Calculated properties

| Compound | Symmetry | Theory | Remark | Enthalpy of formation [eV per atom] |
|---|---|---|---|---|
| Sn5SiC6 | P31m | DFT (LDA) | - | 0.68 |
| Cs2FeCdGe6N6 | Fm-3m | DFT (LDA) | - | 0.53 |
| Ti3VSi4 | Pmmm | DFT-PBEsol | - | -0.55 |
| MgZnSe2 | Fd-3m | DFT-PBEsol | - | -0.81 |
| TiVS4 | P-3m1 | DFT-PBE | doubtful: it includes the strain energy of another functional's geometry | -1.03 |
| Hf3ZrTi2N6 | Pm | RPBE | doubtful: it includes the strain energy of another functional's geometry | -1.75 |
| YbZn2Sb2 | P-3m1 | PET-OMat-S (machine-learned potential) | doubtful: it relaxed to a cell whose proportions differ from the given one's by over 8% | -0.34 |
| CuGaZn | Pmmm | DFT-PBEsol | - | 0.00 |
| ScIrSi3 | I4mm | DFT-PBE | - | -0.59 |
| ZrSn3S7Te | R3m | SevenNet-0 (machine-learned potential) | - | -0.63 |
| ScIn3O6 | R3 | MACE-MPA-0+D3(BJ) (machine-learned potential) | - | -2.27 |
| BaAu2 | P6/mmm | PET-OMat-S (machine-learned potential) | - | -0.76 |